First-principles data

(100)-oriented Ni$_7$O$_8$ surface [Fm$\bar{3}$m] | r2SCAN meta-GGA (remark: may be polar) | surface energy 1.2 J/m2
ThRuSi3 [I4mm] | r2SCAN meta-GGA | shear modulus 71 GPa | Young's modulus 182 GPa
Cu3ZnV4O14 [P1] | a test of r2SCAN+U's magnetic order (no splitting calculated) (remark: not an altermagnet) | mean altermagnetic splitting in HSE06 0.000 eV
CaZrN2 [R-3m] | diffusion Monte Carlo on cohesion (with LDA's fixed nodes) | cohesive energy by diffusion Monte Carlo 6.16 eV per atom